First-principles data

Within r2SCAN+rVV10, the reaction O-Hf(NEt2)3* + O → O-Hf(NEt2)2(NEtCHMe)* + OH (hydrogen abstraction by a radical; following O-H* + Hf(NEt2)4 → O-Hf(NEt2)3* + HNEt2; the grafted Hf is bonded to one O and one OH of the surface) on low-cristobalite SiO2(101) with 4.9 single silanol groups per square nanometre (surface cell area 1.63 nm²) is found to have a difference in zero-point energy between the separated products and the separated reactants (products minus reactants) of -0.16 eV.
The reaction Al-O + H2O → Al-OH + H-O of one molecule with one Al-O bond in Zr2Al2O7 (amorphous) (at a 1.82 Å scissile bond chosen as representative, where the attacked aluminum has 5 O ligands and the leaving oxygen binds 1 Al and 2 Zr at 108° and 136° to the bond) was studied in r2SCAN+rVV10 (remark: a learned potential made the glass; other bonds change too; the attacked bond doesn't fully break), where its change in zero-point energy on reaction (from the free molecule and the empty glass) equals 0.13 eV.
The ligand transfer F* + BCl3 → Cl* + BFCl2, which hands Cl to a top Hf atom (originally bonded to 5 F and 3 O) on fluorinated m-HfO2(-111), F areal density 18.3 × 10¹⁴ cm⁻² (surface unit cell of 1.31 nm²) was studied in r2SCAN+rVV10 (remark: a surface atom is also pulled from its site; the product has a lower form; the starting site has a lower form; the surface is metastable, as it has a lower form), where its reaction ZPE change, ΔZPE_rxn (separated products minus separated reactants) equals 0.01 eV.
The etch step (*C)3SiH + O(g) → (*C)3Si• + OH(g) (O• taking H) on 4H-SiC(0001) slab whose top-layer Si atoms are each capped with a single H (0.98 nm² supercell) was studied in r2SCAN+rVV10 (remark: on the hexagonally stacked one of this polytype's two terraces; other bonds change too), where its zero-point correction ΔE_ZPE to the energy of reaction from isolated reactants to isolated products equals -0.01 eV.
The reaction Si-O + HF → Si-F + H-O of one molecule with one Si-O bond in a-SiO2 with OH:Si = 1:6 (Si36O75H6 cell) (site selected as typical, Si–O distance 1.61 Å, first shell of 4 O for the attacked Si and 2 Si for the leaving O, Si–O–Si = 156°) was studied in r2SCAN+rVV10 (remark: the glass is a bond-switching model; the attacked bond doesn't fully break), where its change in zero-point energy on reaction (from the free molecule and the empty glass) equals 0.11 eV.
Within r2SCAN+rVV10, the reaction Si-C + H2O → Si-OH + H-C of one molecule with one Si-C bond in amorphous SiOCN with 11% H (modelled as Si40O40N18C10H14) (at one 1.88 Å bond picked as typical, with the attacked Si bonded to 2 O, 1 N and 1 C, and the leaving C to 4 Si at angles of 105°, 111° and 122° to the bond) (remark: the glass is a bond-switching model; other bonds change too) is found to have a change in zero-point energy on reaction (from the free molecule and the empty glass) of 0.16 eV.
Within r2SCAN+rVV10, the ligand transfer F* + Si(CH3)4 → CH3* + SiF(CH3)3, which hands CH3 to a top Al atom (originally bonded to 4 F and 2 O) on a-AlOF (surface unit cell of 1.39 nm²) (remark: one site of one small amorphous model; the ligand ends on another atom; the starting site has a lower form) is found to have a reaction ZPE change, ΔZPE_rxn (separated products minus separated reactants) of -0.01 eV.
Within r2SCAN+rVV10, the etch step *ZrF4 + HF(g) → *ZrF4-F + H (on 1 O) (HF splitting its H-F bond) on fluorinated monoclinic ZrO2(-111), with 18.0 F per nm² (at a site with one Zr that starts bonded to O at 1.97, O at 1.99, O at 2.24, F at 2.02, F at 2.07, F at 2.16 and F at 2.36 Å, 1.33 nm² cell) (remark: the product is barely a minimum; the surface is metastable, as it has a lower form) is found to have a ΔE_ZPE for forming the product from the separated reactants of 0.11 eV.
The reaction In-O + H2O → In-OH + H-O of one molecule with one In-O bond in InGaZnO4 (amorphous) (at one 2.1 Å bond picked for a low product, with the attacked In bonded to 5 O, and the leaving O to 2 In and 2 Zn at angles of 101°, 119° and 128° to the bond) was studied in r2SCAN+rVV10 (remark: a learned potential made the glass; other bonds change too; the molecule falls apart with no barrier; the attacked bond doesn't fully break), where its change in zero-point energy on reaction (from the free molecule and the empty glass) equals 0.14 eV.
The reaction Mg(C5H5)2(g) + H* → MgC5H5* + C5H6(g) (exchange with a surface group; the molecule's C atom bonds to the surface group's H atom, and the rest of the molecule stays on the surface) at a surface Ga atom on H-terminated Al0.25Ga0.75N(0001) (3/4 ML H, 1.04 nm² supercell) was studied in r2SCAN+rVV10 (remark: one random arrangement of the alloy; other bonds change too), where its difference in zero-point energy between the separated products and the separated reactants (products minus reactants) equals 0.04 eV.
Within r2SCAN+rVV10, the etch step *CuI + *I → CuI2(g) (the Cu is an adatom, and takes I from the terrace) on Cu(100) + 3.9 I nm⁻² (terrace) (surface unit cell of 1.01 nm²) (remark: the open-shell product is less sure) is found to have a zero-point correction to the reaction energy to the separated products of -0.02 eV.
Within r2SCAN+rVV10, the reaction Si-N + HF → Si-F + H-N of one molecule with one Si-N bond in amorphous Si2N2O (at one 1.76 Å bond picked for a low product, with the attacked Si bonded to 2 O and 2 N, and the leaving N to 3 Si at angles of 116° and 130° to the bond) (remark: a learned potential made the glass; the molecule splits at another bond first; the attacked bond doesn't fully break) is found to have a change in zero-point energy on reaction (from the free molecule and the empty glass) of 0.14 eV.